Calculated properties

We ran DFT (PBEsol) on tin incorporated on the antimony sublattice (6-fold site) in a sheet of Bi2Sb2S3Se3 (1 out of 12) (remark: doubtful) and found that its CBM depth below vacuum is 4.80 eV. We ran DFT (PBEsol) on a neutral P vacancy in MgMnVP2O8F2 in P-1 (30-atom cell) and found that its total spin magnetic moment of the cell is 7 μB. We ran r2SCAN meta-GGA on the (010) face of orthorhombic GaIn2Sb3 in Imm2, No. 44 (slab thickness = 13.5 Å) and found that its surface energy σ is 0.48 J/m². We ran HISS on the (100) face of tetragonal Zn3Be2SSe4 in I-4m2, No. 119 (slab thickness = 3.8 Å) and found that its CBM depth below vacuum is 2.50 eV. We ran HSE06 hybrid DFT on the (10-10) face of beta-Nb2C (slab thickness = 20.2 Å) and found that its E_vac − E_F is 3.48 eV. We ran HSE06 hybrid DFT on a neutral yttrium-on-gold antisite defect (8-fold site) in tetragonal Au4RhY5 in P4/mmm, No. 123 (supercell size: 40 atoms, reference: pure elements) (remark: doubtful: it includes the strain energy of another functional's geometry) and found that its formation energy E_f is 3.14 eV. We ran TM on the (110) face of tetragonal NbTa2ZrN4 in P4mm, No. 99 (slab thickness = 11.0 Å) (remark: doubtful) and found that its near-Fermi-level density of states (DOS, window half-width ≈ 0.2 eV) is 0.336 states/eV per atom. We ran DFT (PBEsol) on cubic SnIn3Ni2 in Pn-3m, No. 224 and found that its shear modulus (VRH average) is 44.76 GPa, its Hill Young's modulus E_H is 116.1 GPa, its maximum phonon frequency at Γ (simulation cell) is 199.4 cm-1, its ν_VRH is 0.297, its longitudinal sound speed in the polycrystalline material is 4.308 km/s and its aggregate shear-wave velocity V_S is 2.315 km/s.